When Ti_Hf (3-fold site) in Hf4BiAsP2 (P-6m2) (1 out of 16) is calculated with r²SCAN+SOC, the DOS near EF (about ±0.4 eV) is 0.270 states/eV per atom.
When the (100) surface of Mg2Cd3Te5 (C2) (10.2 Å film) is calculated with r2SCAN meta-GGA, the specific surface energy is 0.57 J/m².
When the (010) surface of Ca5LaN4 (C2/m) (7.2-Å-thick slab) is calculated with HSE06 hybrid DFT (remark: doubtful: it includes the strain energy of another functional's geometry), the specific surface energy is 0.89 J/m².
When Sb substituting for Se (site 8 of 9) in Nb4MoSSe9 (R3m) (11.1% Sb) is calculated with HSE06+D3(BJ) (remark: doubtful), the net μ_spin per cell is 2.861 μ_B.
When YUBi2 (P4/mmm) is calculated with DFT-LDA (remark: doubtful), the formation energy referenced to the Fm-3m phases of UBi and YBi is 7.449 meV/atom.
When Ti3InN (R-3m) is calculated with DFT (PBEsol), the unit cell dimension a is 5.884 Å and the unit-cell edge length c is 7.148 Å.
When C substituting for Se in 2H-WSe2 (P63/mmc) (1 in 16) is calculated with DFT-LDA, the substitutional energy is 3.26 eV.
When Se substituting for N (site 3 of 3) in Y2C3N6 (C2/m) (1 in 18) is calculated with DFT-LDA (remark: doubtful), the theoretical widest band gap in the vicinity of the Fermi level is 0.913 eV.
When BaSr2CaSb2O (I4mm) is calculated with MACE-MPA-0 (machine-learned potential), the frequency of the lowest Γ-point optical mode (negative values denote imaginary frequencies) is 50.40 cm^-1.
When Mn2Co3PtNi2 (Cmmm) is calculated with EV93, the magnetic moment is 1.65 Bohr magnetons per atom.
We ran optPBE-vdW on a (001) thin film of Nb2W (thickness ≈ 10 Å) and found that its electron work function is 4.05 eV.
We ran HSE06 hybrid DFT on YSc3O6 (Pmn21) and found that its formation energy is -3.53 eV atom⁻¹.
When BaSrZrTaO6 (F-43m) is calculated with r2SCAN meta-GGA, the atomic volume is 14.0 Å³ per atom.
We ran DFT (PBEsol) on the (100) surface of Au4Ag5 (I4/mmm) (8.6-Å-thick slab) and found that its electron work function is 4.51 eV.
We ran HSEsol on HfPo (P63/mmc) (remark: doubtful) and found that its average Fermi velocity is 4.442 10⁵ m/s.
We ran DFT (PBEsol) on As_Sn (2-fold site) in CaSn2O4 (Imma) (doped with 25% arsenic) (remark: doubtful) and found that its theoretical widest band gap in the vicinity of the Fermi level is 1.354 eV.
When the (010) surface of Mo3GeSi5 (Imm2) (14.4-Å-thick slab) is calculated with DFT (PBEsol), the electron work function is 4.81 eV.
When NiTi (P21/m) is calculated with r²SCAN+rVV10, the DOS near EF (about ±0.2 eV) is 0.521 states/eV per atom and the average Fermi velocity is 2.642 10⁵ m/s.
We ran DFT (PBEsol) on the (010) surface of HfZr4CN4 (Imm2) (9.1-Å-thick slab) and found that its specific surface energy is 1.66 J/m².
When Mn_Cu in stannite-type Cu2HgGeS4 (1 out of 8) is calculated with PET-OMat-S (machine-learned potential), the substitutional energy is -0.01 eV.
When AlGa3P2As2 (P-1) is calculated with HSE06 hybrid DFT, the theoretical band gap is 1.07 eV.
We ran SG4 on the (010) surface of V5Ru6Zn (Cmmm) (12.6 Å film) (remark: doubtful: it includes the strain energy of another functional's geometry) and found that its specific surface energy is 3.08 J/m².
We ran r2SCAN meta-GGA on Pd_Au in WPt6Au (P4/mmm) (1 out of 4) and found that its substitutional energy is -0.24 eV.
When Lu_Y in Y2CrAgC (P4/mmm) (1 out of 12) is calculated with r2SCAN meta-GGA, the substitutional energy is 0.03 eV.
We ran PET-MAD-S 1.6 (machine-learned potential) on Zn4Ge4SiAs7 (C2) (long dopant–dopant distance) and found that its E_int of the pair (< 0 for attraction) is 0.088 eV.
When the (110) surface of WCr4 (I4/m) (4.6-Å-thick slab) is calculated with DFT-LDA, the DOS near EF (about ±0.2 eV) is 1.293 states/eV per atom.
When Rh_Cu in CaCu2O3 (Pmmn) (doped with 12.5% rhodium) is calculated with MS-B86bl, the DOS near EF (about ±0.4 eV) is 0.376 states/eV per atom.
We ran DFT (PBEsol) on neutral Al_Ga (site 1 of 3) in Ga3Al2N4P (Cm) (30-atom host supercell, chemical potentials taken from the elemental phases) and found that its energy of formation is -1.34 eV.
When FeCo9 (P-6m2) is calculated with revTPSS (remark: doubtful: it includes the strain energy of another functional's geometry), the formation energy is 0.03 eV atom⁻¹.
We ran MACE-MPA-0 (machine-learned potential) on Ba2Ir3O8 (C2/m) and found that its frequency of the lowest Γ-point optical mode (negative values denote imaginary frequencies) is 77.36 cm^-1.
We ran HSE12 on As_Te (site 3 of 5) in a sheet of In2Ga4Te5Se (1 out of 15) (remark: doubtful) and found that its net μ_spin per cell is 1 μ_B.
We ran r2SCAN meta-GGA on the (010) surface of La2InGe (Amm2) (13.9-Å-thick slab) and found that its specific surface energy is 1.09 J/m².